First-principles data

MnSb4Se7 in Cm was studied in r2SCAN+rVV10, where its nearest neighbours (Mn–Se) equals 2.60 Å and its nearest neighbours (Sb–Se) equals 2.63 Å.

Within r²SCAN, FeCoGaGe in F-43m is found to have a nearest neighbours (Co–Ga) of 2.49 Å, a nearest neighbours (Fe–Ga) of 2.49 Å and a nearest neighbours (Fe–Ge) of 2.49 Å.

YZnNpO6 in P-31c was studied in r²SCAN, where its nearest neighbours (Np–O) equals 2.02 Å, its nearest neighbours (Zn–O) equals 2.10 Å and its nearest neighbours (Y–O) equals 2.29 Å.

Within r²SCAN, Pt7AlSn2 in I4/mmm is found to have a nearest neighbours (Pt–Sn) of 2.71 Å, a nearest neighbours (Pt–Al) of 2.74 Å and a nearest neighbours (Pt–Pt) of 2.74 Å.

CrNb3(PO4)6 in R3 was studied in r2SCAN+U, where its nearest neighbours (P–O) equals 1.49 Å, its nearest neighbours (Nb–O) equals 1.94 Å and its nearest neighbours (Cr–O) equals 1.96 Å.

Tl2UBr8 in C2/m was studied in r2SCAN+rVV10, where its nearest neighbours (U–Br) equals 2.67 Å and its nearest neighbours (Tl–Br) equals 2.98 Å.

Within r²SCAN, Ca2MnIr4Ga3 in P-4m2 is found to have a nearest neighbours (Ir–Ga) of 2.46 Å, a nearest neighbours (Mn–Ir) of 2.50 Å and a nearest neighbours (Ca–Ga) of 3.19 Å.

CuTaS2 in P63/mmc was studied in r²SCAN, where its nearest neighbours (Cu–S) equals 2.15 Å and its nearest neighbours (Ta–S) equals 2.47 Å.

Fe3CrV2(PO4)6 in P1 was studied in r2SCAN+U, where its nearest neighbours (P–O) equals 1.50 Å, its nearest neighbours (Fe–O) equals 1.90 Å, its nearest neighbours (Cr–O) equals 1.92 Å and its nearest neighbours (V–O) equals 2.03 Å.

Na2BaPtH8 in P-3m1 was studied in r²SCAN, where its nearest neighbours (Pt–H) equals 1.64 Å, its nearest neighbours (Na–H) equals 2.17 Å and its nearest neighbours (Ba–H) equals 2.90 Å.

KUH2Cl8 in P-1 was studied in r2SCAN+rVV10, where its nearest neighbours (H–Cl) equals 1.30 Å, its nearest neighbours (U–Cl) equals 2.49 Å and its nearest neighbours (K–Cl) equals 3.14 Å.

Within r2SCAN+rVV10, K2NiSb2 in Cmcm is found to have a nearest neighbours (Ni–Sb) of 2.52 Å, a nearest neighbours (K–Ni) of 3.16 Å and a nearest neighbours (K–Sb) of 3.53 Å.